## CdMgGe2P3As (P1), +3% uniaxial strain along [010]
PET-OMAD-S (machine-learned potential) results
E_strain: 3.841 meV atom⁻¹
stress along the uniaxial loading direction (positive for tension): 1.827 GPa

## AlB2N2P (I-4m2), +3% uniaxial strain along [001], other dimensions held
r2SCAN meta-GGA results
E_strain: 10.35 meV atom⁻¹
stress along the uniaxial loading direction (positive for tension): 12.12 GPa

## scheelite-type CaMoO4 (I41/a), +1% biaxial strain in the (110) plane, other dimensions held
MACE-MPA-0 (machine-learned potential) results
E_strain: 1.347 meV atom⁻¹
⟨σ_∥⟩ (tension positive): 1.526 GPa

## Ga4In3P6As (R3m), +1.5% biaxial strain in the (0001) plane
MACE-MPA-0+D3(BJ) (machine-learned potential) results
E_strain: 4.645 meV atom⁻¹
⟨σ_∥⟩ (tension positive): 2.111 GPa